Mg1 Pt4 Sc1 Si2 in Amm2
functional: r²SCAN
average volume per atom: 15.7 Å^3/atom

Sc5Cu4Al in P4/mmm
functional: SG4
E_f: -0.29 eV/atom

Ge4 Ni4 Pt3 in P3m1, under uniaxial strain of +2.4% in the [0001] direction
functional: r²SCAN
strain averaged over the two transverse directions: -0.751 %

NaBrF6 in R-3m
functional: HSE06
remark: doubtful
electron band mass: 2.62 m0

CePtZn2 in Cmcm
functional: PBEsol
remark: doubtful: the average over energy may be far from the value at the Fermi level itself, and can even change the other way
DOS within ~0.2 eV of EF: 1.661 states/eV per atom

O6 Pb2 Sn1 Ti1 in P4mm
functional: PBEsol
direction-averaged hole mass mh (harmonic mean): 0.588 m0
G_VRH: 53.73 GPa
isotropic Young's modulus in the Voigt–Reuss–Hill (VRH) scheme: 140.6 GPa
relative energy E_rel (reference: Fm-3m structure): -17.04 meV/atom
ν (Hill average): 0.308

wurtzite CdSe in P63mc, +2.4% uniaxial strain along [1-100]
functional: Stillinger-Weber (force field)
strain energy per atom: 3.953 meV/atom
uniaxial tensile stress (negative in compression): 1.909 GPa

Pb1 Ti8 in I4/mmm
functional: PET-MAD-S 1.6 (machine-learned potential)
average volume per atom: 18.1 Å^3/atom

Mo6Pt7 in R-3m
functional: PBEsol
E_f: 0.01 eV/atom

Cs2ScAlC4O12 in P-1
functional: HSE06
E_f: -2.12 eV/atom

La3 Mg1 O1 in Pmmm
functional: optB86b-vdW
E_f: -1.21 eV/atom

Al2 Dy1 Fe3 in P6/mmm
functional: PBE
cell parameter a: 8.891 Å
c-axis lattice parameter: 4.064 Å

Nb7 V2 in C2/m, pressurized to 2 GPa
functional: MACE-MPA-0 (machine-learned potential)
average volume per atom: 17.1 Å^3/atom

Be2CuInTe4 in I-42m
functional: r²SCAN
electron band mass: 0.34 m0

ordered In0.625Ga0.375Se in P3m1, under uniaxial strain of -1% in the [11-20] direction
functional: rev-vdW-DF2
electron band mass: 0.07 m0

Ge1 Mg1 N2 in R-3m, under uniaxial strain of +0.5% in the [1-100] direction
functional: PBEsol
strain energy per atom: 0.233 meV/atom
uniaxial tensile stress (negative in compression): 2.042 GPa